DFT results

crystal, symmetry, system, method, result, experiment
rhombohedral lithium metatantalate, R-3c, -, "r2SCANh, of the electrons alone, at long wavelengths", birefringence 0.078; optical index n 2.152, "LiTaO3 (R3c): size of the birefringence = 0.006 (single crystal, at 589 nm), refractive index = 2.18 (at 633 nm, zero field)"
Sc2Nb2C3, P4/mmm, -, r2SCAN meta-GGA, crystallographic density Dx 5.61 g/cc; energy relative to competing phases 140 meV atom⁻¹; cohesive energy Ec 6.86 eV per atom; DOS at EF 0.38 per eV per atom, -
tetragonal Sn2Sb, I4_1/amd, (116) surface plane, r2SCAN+rVV10, vacuum work function 4.35 eV, -
tetragonal MgSnSb2, I-42d, -, r2SCAN meta-GGA, E_form -0.22 eV per atom, -